Simulation summary

We ran BEEF-vdW on rescaled rev-vdW-DF2 geometries on one S atom replacing one Si atom 5.3 Å under the Si-terminated (021) face of ZrSi$_{2}$ (axis convention c < a < b) (remark: the same calculation in rev-vdW-DF2 missed its lab check on pure metals) and found that its substitution energy (S taken from gaseous H2S minus H2, Si returned to solid Si) is 0.16 eV. We ran r2SCAN+rVV10 on rescaled rev-vdW-DF2 geometries on H in place of one Si atom in the top plane of the Si-terminated TaSi2(10-12) surface (H sits at the side of the vacancy, whose formation is included) (remark: the same calculation in rev-vdW-DF2 missed its lab check on pure metals) and found that its substitution energy (H taken from gaseous ½ H2, Si returned to solid Si) is 0.70 eV and its segregation energy (from the like site 4.2 Å deep, negative if this site is favored) is -1.76 eV. When one Hf atom filling a single Ti vacancy 5.1 Å beneath the Si/Ti-terminated (210) facet of TiSi (setting with a > c > b) is calculated with rev-vdW-DF2 (remark: this method missed its lab check on pure metals), the substitution energy (Hf taken from solid Hf, Ti returned to solid Ti) is 0.11 eV. When one Zr atom filling a single Si vacancy 3.3 Å beneath the Ni/Si-terminated (010) facet of NiSi (axis convention b < a < c) is calculated with BEEF-vdW on rescaled rev-vdW-DF2 geometries (remark: the same calculation in rev-vdW-DF2 missed its lab check on pure metals; metastable, as a structure with a displaced host atom lies lower), the substitution energy (Zr taken from solid Zr, Si returned to solid Si) is 0.34 eV and the segregation energy (from the like site 5.0 Å deep, negative if this site is favored) is -0.55 eV.